Simulation summary

## aqueous Si–Si hydrolysis of the silicon model cluster Si(OH)$_3$–SiF$_3$, pure water, 3 explicit water molecules added, via the associative pathway
PBE0-D3(BJ)/SMD//B3LYP-D4 results
remark: this method missed its lab check; the change with temperature is unreliable
log10 k (Eyring, per bond, k in s⁻¹, 80 °C, pure water): 3.0
log10 k (Eyring, per bond, k in s⁻¹, 160 °C, pure water): 3.3

## the aqueous cleavage of the Ti-O bond of Ti(OH)3-OTi(OH)3 (a cluster model of TiO2) by OH⁻, 1 further explicit water, etchant at 1 mol/L, hydrolysis
ωB97M-V/C-PCM//B3LYP-D4 results
remark: this method missed its lab check; the change with temperature is unreliable; the metal has fewer neighbors than in many solids, so may react far more easily than its film; the metal may hold too few waters; with so few waters the barrier may be far off; ωB97M-V's barriers on metals are below measured ones; forms with a further bridge, which can be much lower, were left out
lg(k/s⁻¹) per bond from Eyring theory at 80 °C and c(etchant) = 1 mol/L: 9.1

## the aqueous cleavage of the Ge-O bond of Ge(OH)3-OGe(OH)3 (a cluster model of GeO2) by HF, 2 further explicit waters, etchant at 1 mol/L, associative path
r2SCAN-D4/SMD//B3LYP-D4 results
remark: this method missed its lab check; the change with temperature is unreliable
lg(k/s⁻¹) per bond from Eyring theory at 80 °C and c(etchant) = 1 mol/L: 6.9

## the aqueous cleavage of the Si-O bond of Si(OH)3-OTi(OH)3 (a cluster model of a silicate of Ti) by water (helped by H3PO4), 3 further explicit waters, etchant at 1 mol/L, associative path
LC-ωPBE-D3(BJ)/SMD//B3LYP-D4 results
remark: this method missed its lab check; the change with temperature is unreliable; the metal has fewer neighbors than in many solids, so may react far more easily than its film; the metal may hold too few waters; forms with a further bridge, which can be much lower, were left out
lg(k/s⁻¹) per bond from Eyring theory at 80 °C and c(etchant) = 1 mol/L: 0.7
lg(k/s⁻¹) per bond from Eyring theory at 160 °C and c(etchant) = 1 mol/L: 2.4

## the aqueous cleavage of the Si-N bond of SiF3-NHSi(CH3)3 (a cluster model of SiCN) by acid hydrolysis with H3O⁺, 3 further explicit waters, etchant at 1 mol/L, associative path
LC-ωPBE-D3(BJ)/SMD//B3LYP-D4 results
remark: this method missed its lab check; the change with temperature is unreliable; probably too high, as the hydronium must stay beside the bond; ωB97M-V's Si-N barriers are far below those from measured etch rates
lg(k/s⁻¹) per bond from Eyring theory at 80 °C and c(etchant) = 1 mol/L: 3.2
lg(k/s⁻¹) per bond from Eyring theory at 160 °C and c(etchant) = 1 mol/L: 3.1

## Si–N bond-breaking reaction between HF$_2$⁻ and a cluster mimicking silicon nitride (SiF$_3$-N(SiH$_3$)$_2$) under aqueous conditions, no further explicit solvent waters, etchant at 1 M, associative pathway
LC-ωPBE-D3(BJ)/SMD//B3LYP-D4 results
remark: this method missed its lab check; the change with temperature is unreliable; with so few waters the barrier may be far off; ωB97M-V's Si-N barriers are far below those from measured etch rates
lg(k/s⁻¹) per bond from Eyring theory at 80 °C and c(etchant) = 1 mol/L: 5.5

## F⁻-induced Ge-Si bond rupture with NH$_4$⁺ present in the Ge(SiH$_3$)$_3$-SiH$_3$ cluster model of SiGe in aqueous media, microsolvated by 3 additional H2O, c(preassociated etchant) = 1 mol/L, direct path without an adduct
PBE0-D3(BJ)/SMD//B3LYP-D4 results
remark: this method missed its lab check; the change with temperature is unreliable; a lower path may exist; ωB97M-V's barriers for Ge and SiGe are far above those from measured etch rates
log10 of the per-bond transition state theory rate in s⁻¹ at 80 °C with 1 M preformed etchant complex: -17.9

## the aqueous cleavage of the Ge-Si bond of GeH2(SiH3)-SiH3 (a cluster model of SiGe) by HF2⁻, 1 further explicit water, etchant at 1 mol/L, direct path with no adduct
r2SCAN-D4/SMD//B3LYP-D4 results
remark: this method missed its lab check; the change with temperature is unreliable; with so few waters the barrier may be far off; ωB97M-V's barriers for Ge and SiGe are far above those from measured etch rates
lg(k/s⁻¹) per bond from Eyring theory at 80 °C and c(etchant) = 1 mol/L: -10.8